Calculated properties

When the (1 0 1) surface of ZrFeP (zirconium iron phosphide) in Pnma (terminated by ZrP over Zr) is calculated with r2SCAN, the γ<sub>surf</sub> is 2.05 J/m2.